| compound | system | functional | remark | result |
|---|---|---|---|---|
| gaseous GaF | name: gallium monofluoride | ωB97X-D3(BJ) | - | Hirshfeld charge of the gallium atom 0.35 e; Hirshfeld charge of the fluorine atom -0.35 e |
| a-InGaZnO (In:Ga:Zn = 3:2:1) with one O atom replaced by N | at an O site originally bonded to Ga at 1.87 Å, Zn at 2.04 Å, Zn at 2.09 Å, In at 2.10 Å | DD-PBE0 | a learned potential made the glass; not checked against measurements, and a related check on crystals missed; a single hole may be bound too weakly; one site in one model; includes a lasting rearrangement of the glass | U_eff -0.13 eV |
| In-Ga-O in the amorphous phase (In:Ga at. ratio 1:1) | In atom (bonded to 5 O; 2.07 Å from the defect) at an O vacancy (charge +2; the missing O was bonded to 1 In and 2 Ga; nearest metals Ga at 1.7 Å, Ga at 1.8 Å, In at 2.1 Å, Ga at 3.0 Å and Ga at 3.2 Å) | r2SCAN | not checked against measurements; a learned potential made the glass; without the cell's charged background, about 0.2 eV higher per unit of positive charge; with the core hole its sign may differ | initial-state chemical shift of the In 1s binding energy from its mean in the defect-free film -0.12 eV; change in the atom's initial-state In 1s binding energy on introducing the defect 0.07 eV |
| O-doped GaN (P63mc, 1.39% of N sites substituted, 6.1×10²⁰ cm⁻³) | periodic array of neutral dopants, at the undoped r2SCAN lattice | r2SCAN | the same calculation in HSE06 missed its lab check | spin-orbit-induced relative change in m*_opt of the undoped host at equivalent rigid-band electron doping 0.0 % |